Simulation summary

trigonal Sc2InN3 (scandium indium nitride) (P-3m1)
functional: DFT (PBEsol)
total energy minus that of the C2/m configuration in which 44% of pairs are unlike: -5.694 meV atom⁻¹

monoclinic Sc2AlN3 (scandium aluminum nitride) (C2/m), C2/m ordered phase, 39% dissimilar pairs
functional: PET-OMAD-S+D3(BJ) (machine-learned potential)
total energy minus that of the C2/m configuration in which 44% of pairs are unlike: 6.444 meV atom⁻¹

monoclinic TiWTa2 intermetallic (C2/m), C2/m ordered phase, 67% dissimilar pairs
functional: PET-OMAD-S (machine-learned potential)
total energy minus that of the C2/m configuration in which 44% of pairs are unlike: -3.763 meV atom⁻¹

monoclinic HfNb2C3 (hafnium niobium carbide) (C2/m)
functional: DFT-LDA
remark: doubtful: it includes the strain energy of another functional's geometry
total energy minus that of the C2/m configuration in which 44% of pairs are unlike: 1.694 meV atom⁻¹

monoclinic TaNb2C3 (tantalum niobium carbide) (C2/m), C2/m ordered phase, 39% dissimilar pairs
functional: DFT (PBE)
remark: doubtful: it includes the strain energy of another functional's geometry
total energy minus that of the C2/m configuration in which 44% of pairs are unlike: 0.305 meV atom⁻¹